| formula | symmetry | functional | result |
|---|---|---|---|
| TiTa2N2 | R-3m | r2SCAN | G-modulus 126 GPa; tensile modulus 332 GPa |
| Mg7Fe22O40 | Cm | r2SCAN+U | atomic volume 10.9 Å³/atom |
| SnAlIn | P-3m1, #164 | r2SCAN | atomic volume 23.5 Å³/atom |
| Ti<sub>3</sub>ScO<sub>6</sub> | P2<sub>1</sub>/m, #11 | r2SCAN+U | density 4.48 g/cm³; signed distance to the hull of all other phases (positive above) -8 meV per atom |
| Ac2O2Se | Pnma | r2SCAN+rVV10 | net spin moment 0.00 μ_B/atom |
| Mg3IrO6 | Ia-3 | r2SCAN | net spin moment 0.00 μ_B/atom |
| Co2Fe6VO8(PO4)3 | C2 | r2SCAN+U | density 4.18 g/cm³; signed distance to the hull of all other phases (positive above) 23 meV per atom |
| B<sub>3</sub>NO<sub>6</sub> | P1, #1 | r2SCAN | G-modulus 4 GPa; tensile modulus 10 GPa |
| MnCuY<sub>2</sub>O<sub>5</sub> | Pmn2<sub>1</sub>, #31 | r2SCAN+U | density 5.05 g/cm³; signed distance to the hull of all other phases (positive above) 15 meV per atom |
| AlNi<sub>2</sub>O<sub>4</sub> | Fd-3m, #227 | r2SCAN+U | net spin moment 0.43 μ_B/atom |
| Pb2BiO6 | P-3 | r2SCAN | atomic volume 14.9 Å³/atom |
| Sc2FeRh4AlB2 | P4/mbm | r2SCAN | G-modulus 118 GPa; tensile modulus 299 GPa |